DFT results

Task: estimate the r²SCAN+rVV10 result for P63/mmc Mg(0001) on Fm-3m Ir(111).
Answer: work of interfacial separation 3.52 J/m^2, minimum atom–atom distance between film and substrate 2.54 Å and contact potential difference V$_{CPD}$ -1.77 eV

Q: What does r²SCAN+rVV10 give for the hexagonal Mg (0001)/cubic SrHg (110) interface, fit 4?
A: The work of interfacial separation is 1.16 J/m^2, the minimum atom–atom distance between film and substrate is 2.82 Å and the contact potential difference V$_{CPD}$ is 0.919 eV.

Q: What does r²SCAN+rVV10 give for Ca (111) in contact with SrF$_2$ (111) (remark: this method failed a lab check: a work of adhesion's change between two substrates)?
A: The work of separation (WoS) is 0.640 J/m^2, the adhesion work (no more than twice the surface energy of the metal) is 0.642 J/m^2 and the contact angle (CA) is 81.9 °.

Task: estimate the r²SCAN+rVV10 result for Fm-3m NbC(100) on P6/mmm MgB2(10-11).
Answer: work of interfacial separation 2.09 J/m^2, minimum atom–atom distance between film and substrate 1.67 Å and contact potential difference V$_{CPD}$ 0.141 eV

Q: What does r²SCAN+rVV10 give for the hexagonal Hf (10$\bar{1}$0)/cubic Cu (100) interface?
A: The work of interfacial separation is 3.68 J/m^2, the minimum atom–atom distance between film and substrate is 2.54 Å and the contact potential difference V$_{CPD}$ is -0.666 eV.

Task: estimate the r²SCAN+rVV10 result for the cubic KCl (100)/tetragonal Ca$_4$P$_2$O (001) interface, fit 2.
Answer: work of interfacial separation 0.564 J/m^2, minimum atom–atom distance between film and substrate 2.77 Å and interface dipole Δ -0.991 eV

Q: What does r²SCAN+rVV10 give for R-3m YOF(0001) on R-3c TeO3(0001)?
A: The work of interfacial separation is 0.634 J/m^2, the minimum atom–atom distance between film and substrate is 1.90 Å and the interface dipole Δ is -1.34 eV.

Q: What does r²SCAN+rVV10 give for R-3c Al2O3(0001) on P63/mmc MoSe2(0001)?
A: The work of interfacial separation is 0.410 J/m^2, the minimum atom–atom distance between film and substrate is 2.82 Å and the interface dipole Δ is 0.420 eV.